First-principles data

formula & symmetry & method & result \\
\hline
LaPt2Ge3 & I4/mmm & r2SCAN & resistivity times mean free path along worst axis 25.4 ×10⁻¹⁶ Ω m² \\
tetragonal MgPd$_{8}$ & I4/mmm & r2SCAN & resistivity times mean free path along worst axis 7.83 ×10⁻¹⁶ Ω m² \\
tetragonal B$_{2}$Cu$_{2}$N$_{3}$Y$_{3}$ & I4/mmm & r2SCAN & resistivity times mean free path along worst axis 52.6 ×10⁻¹⁶ Ω m² \\
orthorhombic Cu$_{6}$Zn$_{6}$Zr & Immm & r2SCAN & resistivity times mean free path along worst axis 14.3 ×10⁻¹⁶ Ω m² \\
orthorhombic BFe$_{2}$Ni & Pnma & r2SCAN & resistivity times mean free path along worst axis 19.9 ×10⁻¹⁶ Ω m²; spin polarisation of current 63 % \\
CoRh6Pt & C2/m & r2SCAN & resistivity times mean free path along worst axis 10.5 ×10⁻¹⁶ Ω m² \\
tetragonal Ga$_{2}$Rh$_{3}$Ti & P4/mmm & r2SCAN & resistivity times mean free path along worst axis 16.0 ×10⁻¹⁶ Ω m² \\
tetragonal AlFeV & I4mm & r2SCAN & resistivity times mean free path along worst axis 12.5 ×10⁻¹⁶ Ω m²; spin polarisation of current -6 % \\
tetragonal Ni$_{7}$SbSi$_{2}$ & I4/mmm & r2SCAN & resistivity times mean free path along worst axis 13.0 ×10⁻¹⁶ Ω m² \\
tetragonal GaTi$_{5}$Zn$_{4}$ & P4/mmm & r2SCAN & resistivity times mean free path along worst axis 27.9 ×10⁻¹⁶ Ω m²; spin polarisation of current -2 % \\
tetragonal AcOs$_{2}$Si$_{2}$ & I4/mmm & r2SCAN & resistivity times mean free path along worst axis 29.3 ×10⁻¹⁶ Ω m² \\
orthorhombic Bi$_{2}$Pd$_{7}$Pt$_{2}$ & Imm2 & r2SCAN & resistivity times mean free path along worst axis 17.7 ×10⁻¹⁶ Ω m² \\
monoclinic As$_{4}$CoCr$_{3}$ & P2/m & r2SCAN & resistivity times mean free path along worst axis 23.0 ×10⁻¹⁶ Ω m²; spin polarisation of current 4 % \\
Sc2ZrSb3 & I4/mmm & r2SCAN+rVV10 & resistivity times mean free path along worst axis 22.6 ×10⁻¹⁶ Ω m² \\
tetragonal CrGaO$_{6}$Rh & P4$_{2}$nm & r2SCAN & resistivity times mean free path along worst axis 57.1 ×10⁻¹⁶ Ω m²; spin polarisation of current 100 % \\
Tb6Ni2Sn & Immm & r2SCAN & resistivity times mean free path along worst axis 39.2 ×10⁻¹⁶ Ω m² \\
Y4GeTe3 & Cmmm & r2SCAN+rVV10 & resistivity times mean free path along worst axis 25.5 ×10⁻¹⁶ Ω m² \\
orthorhombic B$_{2}$NbNi$_{2}$ & Cmc2$_{1}$ & r2SCAN & resistivity times mean free path along worst axis 25.4 ×10⁻¹⁶ Ω m² \\
rhombohedral Sn$_{6}$Sr$_{3}$Y & R$\bar{3}$c & r2SCAN & resistivity times mean free path along worst axis 47.9 ×10⁻¹⁶ Ω m² \\
tetragonal HfNb$_{2}$Pd$_{5}$Pt$_{4}$ & I4/mmm & r2SCAN & resistivity times mean free path along worst axis 27.4 ×10⁻¹⁶ Ω m² \\
orthorhombic Ni$_{2}$PtSi & Fmmm & r2SCAN & resistivity times mean free path along worst axis 49.5 ×10⁻¹⁶ Ω m² \\
rhombohedral BiC$_{2}$Hf$_{4}$ & R$\bar{3}$m & r2SCAN & resistivity times mean free path along worst axis 27.5 ×10⁻¹⁶ Ω m² \\
tetragonal CoCuTi$_{2}$ & P4/mmm & r2SCAN & resistivity times mean free path along worst axis 13.9 ×10⁻¹⁶ Ω m²; spin polarisation of current 75 % \\
Sc4AgAu5 & P4/mmm & r2SCAN & resistivity times mean free path along worst axis 12.6 ×10⁻¹⁶ Ω m² \\